Computed values

NiAs-type IrSb was studied in G0W0@r2SCAN, where its lifetime of electrons at 2 eV by G0W0 equals 9.1 fs, its inelastic mean free path of electrons at 2 eV by G0W0 equals 7.4 nm, its inelastic mean free path of electrons at 5 eV by G0W0 equals 2.3 nm, its lifetime of holes at 2 eV by G0W0 equals 6.8 fs and its inelastic mean free path of holes at 2 eV by G0W0 equals 2.0 nm.

rocksalt LuSe was studied in G0W0@r2SCAN, where its lifetime of electrons at 2 eV by G0W0 equals 6.2 fs, its inelastic mean free path of electrons at 2 eV by G0W0 equals 4.9 nm, its inelastic mean free path of electrons at 5 eV by G0W0 equals 0.9 nm, its lifetime of holes at 2 eV by G0W0 equals 3.2 fs and its inelastic mean free path of holes at 2 eV by G0W0 equals 2.1 nm.

IrTe2 (Pnma, orthorhombic) (start: r²SCAN) was studied in G0W0@r2SCAN, where its lifetime of electrons at 2 eV by G0W0 equals 6.9 fs, its inelastic mean free path of electrons at 2 eV by G0W0 equals 2.6 nm, its lifetime of holes at 2 eV by G0W0 equals 6.7 fs, its inelastic mean free path of holes at 2 eV by G0W0 equals 1.7 nm and its inelastic mean free path of electrons at 5 eV by G0W0 equals 1.7 nm.

Within G0W0@r2SCAN, ZnTe (Cmcm, orthorhombic) is found to have a lifetime of electrons at 2 eV by G0W0 of 7.6 fs, an inelastic mean free path of electrons at 2 eV by G0W0 of 8.8 nm, an inelastic mean free path of electrons at 5 eV by G0W0 of 2.5 nm, a lifetime of holes at 2 eV by G0W0 of 4.7 fs and an inelastic mean free path of holes at 2 eV by G0W0 of 3.2 nm.

Po2Te3 (R-3m, rhombohedral) (start: r²SCAN) was studied in G0W0@r2SCAN, where its lifetime of electrons at 2 eV by G0W0 equals 5.2 fs, its inelastic mean free path of electrons at 2 eV by G0W0 equals 5.5 nm, its lifetime of holes at 2 eV by G0W0 equals 6.1 fs, its inelastic mean free path of holes at 2 eV by G0W0 equals 8.5 nm and its inelastic mean free path of electrons at 5 eV by G0W0 equals 5.9 nm.

Within G0W0@r2SCAN, Ca2NiS (Cmcm) (start: r²SCAN) is found to have a lifetime of electrons at 2 eV by G0W0 of 4.8 fs, an inelastic mean free path of electrons at 2 eV by G0W0 of 1.8 nm, a lifetime of holes at 2 eV by G0W0 of 2.1 fs, an inelastic mean free path of holes at 2 eV by G0W0 of 0.3 nm and an inelastic mean free path of electrons at 5 eV by G0W0 of 0.6 nm.

IrSi2 (Cmce) (start: r²SCAN) was studied in G0W0@r2SCAN, where its lifetime of electrons at 2 eV by G0W0 equals 13.9 fs, its inelastic mean free path of electrons at 2 eV by G0W0 equals 7.3 nm, its lifetime of holes at 2 eV by G0W0 equals 9.1 fs, its inelastic mean free path of holes at 2 eV by G0W0 equals 3.8 nm and its inelastic mean free path of electrons at 5 eV by G0W0 equals 1.9 nm.

Hf3Ti (P-6m2) was studied in G0W0@r2SCAN, where its lifetime of electrons at 2 eV by G0W0 equals 3.0 fs, its inelastic mean free path of electrons at 2 eV by G0W0 equals 0.9 nm, its inelastic mean free path of electrons at 5 eV by G0W0 equals 0.4 nm, its lifetime of holes at 2 eV by G0W0 equals 3.5 fs and its inelastic mean free path of holes at 2 eV by G0W0 equals 1.1 nm.

Within G0W0@r2SCAN, SnCdAg4 (Amm2, orthorhombic) (start: r²SCAN) is found to have a lifetime of electrons at 2 eV by G0W0 of 17.2 fs, an inelastic mean free path of electrons at 2 eV by G0W0 of 15.4 nm, a lifetime of holes at 2 eV by G0W0 of 13.2 fs, an inelastic mean free path of holes at 2 eV by G0W0 of 12.2 nm and an inelastic mean free path of electrons at 5 eV by G0W0 of 3.7 nm.